First-principles data

## Si2H6 adsorbed on β-Si3N4(0001) with 6.0 NH2 and 6.0 NH per nm², coverage 0.67 per nm², intact
ωB97M-V//r2SCAN+rVV10 results
remark: not checked against measurements
adsorption energy (negative if bound): -0.42 eV

## CoPdP (space group P4/nmm), r2SCAN structure
LAK + Boltzmann transport with a constant mean free path results
remark: the same calculation in r2SCAN missed its lab check; the mean Hall coefficient's sign depends on the scattering that is assumed
ordinary Hall effect (OHE) coefficient in a weak a-axis magnetic field at 295 K (negative for electrons): -13.9 ×10⁻¹⁰ m³/C
low-field ordinary Hall coefficient RH at 295 K for B ∥ c: -13.1 ×10⁻¹⁰ m³/C
directionally averaged low-field Hall coefficient R0 at T = 295 K: -13.6 ×10⁻¹⁰ m³/C

## α-cristobalite SiO2(101) with 4.9 Si-CH3 per nm², O atom (in CO; bonded to C) of reacted CO (turned into C2H3O (with CH3 from the slab, on Si)), coverage 0.61 per nm²
HSE06 ΔSCF on r2SCAN+rVV10 geometries results
remark: not checked against measurements; other products may be lower
ΔBE(O 1s) vs. O bonded to C in CO(g): -5.76 eV

## gaseous [SnI2]2
PBE0-D3(BJ) results
shortest center-to-ligand Sn-I distance: 2.755 Å
d_max(Sn-I), center to ligand: 2.990 Å
IAO atomic charge at the Sn centre: 0.42 e
net Bader charge on the Sn center: 0.96 e
M–M distance, where M is the central atom: 3.861 Å

## YAG (YAG) (space group Ia-3d, No. 230), indium substitutional on aluminum (InAl), site 16a, first coordination shell 6 × O, average site–O distance 1.92 Å
DFT-r2SCAN results
nearest-neighbor In-O distance (charge state 0): 2.12 Å
displacement of In from the lattice site in charge state 0: 0.00 Å

## Si2N2O (space group Cmc21), C on N's site next to a vacancy of N, charge +3, spin 1/2, about C1 symmetry, nucleus: Si with 1 O at 1.62 Å, 2 N at 1.70 to 1.73 Å and 1 C at 1.85 Å, 1.85 Å from the atom with the most spin
DFT-HSE06 results
remark: the isotropic part lacks core polarization
²⁹Si A-tensor principal component of least magnitude: 28.2 MHz
median-magnitude eigenvalue of A(²⁹Si): 29.2 MHz
²⁹Si principal hyperfine coupling constant of largest magnitude: 30.1 MHz

## IGZO (space group P2/m, No. 10), fluorine–fluorine complex (F_i–F_i), Ga and Zn ordered in rows, charge -1, spin 1/2, about Cs symmetry, nucleus: F with 1 Ga at 1.89 Å and 1 Zn at 1.99 Å, part of the defect, 2.61 Å from the atom with the most spin, mean of 2 alike
DFT-HSE06 results
remark: this charge is never the stable one
spin-up minus spin-down electron count in the atom's Voronoi cell: 0.002 electrons
site-projected net spin of p character (PAW sphere): 0.002 electrons

## CHCHCHCCCHO* → CHCHCHCCCO* + H* on Ru(10-11)
rev-vdW-DF2 results
C-H bond length in the transition state (breaking bond): 1.46 Å
absolute value of the transition-state imaginary frequency, frozen slab: 568 cm^-1
net charge on the adsorbate at the saddle point (Bader partitioning): -1.15 e
ZPE correction to the forward barrier: -0.17 eV

## HNEtMe adsorbed on hydroxylated monoclinic HfO2(-111), with 2.3 terminal OH and 2.3 bridging OH per nm², coverage 0.76 × 10¹⁴ cm⁻², molecular state
r2SCAN+rVV10 results
net charge of the adsorbed species by Bader partitioning: 0.05 e
ΔE_vac on adsorption: -0.44 eV

## gas-phase reaction Hf(SH)4 → Hf(SH)3 + SH
a collision-limit estimate on CCSD(T)//PBE0-D3(BJ) results
remark: not checked against measurements
log10 of an upper bound on the high-pressure rate constant in s⁻¹ at 200 °C: -25.1
log10 of an upper bound on the high-pressure rate constant in s⁻¹ at 300 °C: -17.5
log10 of an upper bound on the high-pressure rate constant in s⁻¹ at 400 °C: -12.2

## atomic O on the Si-terminated tetragonal MoSi2(112) surface, least strongly bound atom of the O adlayer (4.8 nm⁻², 4 per cell), lowest-energy site, other adatoms remaining on the surface
rev-vdW-DF2 results
height of O relative to the top atomic plane of the clean surface: 0.52 Å
shortest d(O–Si): 1.73 Å
shortest distance from this oxygen atom to another oxygen atom of the layer: 2.71 Å
Bader charge of the oxygen atom: -1.54 e

## amorphous In-Ga mixed oxide with a molar In-to-Ga ratio of 1:5, O atom (bonded to 3 Ga; 2.53 Å from the defect) at an O vacancy (charge 0; the missing O was bonded to 3 Ga; nearest metals Ga at 1.5 Å, Ga at 1.6 Å, Ga at 2.3 Å, In at 3.1 Å and Ga at 3.4 Å)
DFT-r2SCAN results
remark: not checked against measurements; a learned potential made the glass; with the core hole its sign may differ
initial-state O 1s core-level binding energy shift relative to the O average in the defect-free film: 0.01 eV
ΔEB(O 1s, initial state) with respect to the same site in the defect-free cell: 0.18 eV

## Mo(110), with half a layer of O in threefold hollows (2×1), Cl atom (bonded to Ta; Cl-Ta 2.30 Å) of intact adsorbed TaCl5, coverage 0.89 per nm²
r2SCAN ΔSCF on r2SCAN+rVV10 geometries results
remark: not checked against measurements; at best metastable, as a reacted form is lower
initial-state part of the Cl 2p3/2 shift (relative to Cl bonded to Ta in gaseous TaCl5, 2.27 Å from its heavy neighbour, after adding the adsorbate-free surface's work function): -0.35 eV

## OH* dissociation into H* + O* over Si-terminated IrSi(011) (axis order b < a < c)
rev-vdW-DF2 results
remark: this method missed its lab check
Ea from the adsorbed reactant: 1.43 eV

## gaseous VO(OMe)2⁻, triplet, anion of: dimethoxooxovanadium
PBE0-D3(BJ)//ωB97X-D3(BJ) results
remark: the singlet is spin-contaminated, so the true gap may differ much
singlet–triplet electronic energy gap (ES − ET): 0.24 eV

## silicon (space group Fd-3m, No. 227), shear plane (110), shear direction [001], remaining stresses zero
DFT-PBEsol results
remark: the same calculation in r2SCAN missed its lab check
ideal shear strength τ_max (first peak of true stress vs. strain): 15.3 GPa